At the DFT (r2SCAN) level, calcium ruthenium oxide (CaRuO$_{4}$) (space group Pbcn, No. 60) shows a Ru quadrupolar coupling constant C$_{Q}$ (absolute value) of 91.7 MHz and a frequency of the uppermost Ru NQR line of 26.4 MHz.

At the DFT (r2SCAN) level, strontium copper silver antimonide (SrCu$_{2}$AgSb$_{2}$) (space group P-3m1, No. 164) shows a Sb quadrupolar coupling constant C$_{Q}$ (absolute value) of 84.4 MHz and a frequency of the uppermost Sb NQR line of 25.3 MHz.

According to DFT (r2SCAN), intermetallic TaPd$_{9}$Al$_{2}$ (space group P4/mmm, No. 123) has an Al quadrupolar coupling constant C$_{Q}$ (absolute value) of 0.312 MHz and a frequency of the uppermost Al NQR line of 0.094 MHz.

At the DFT (r2SCAN) level, barium silver arsenide (BaAg$_{6}$As$_{2}$) (space group P4/mmm, No. 123) shows an As quadrupolar coupling constant C$_{Q}$ (absolute value) of 149 MHz and a frequency of the uppermost As NQR line of 74.3 MHz.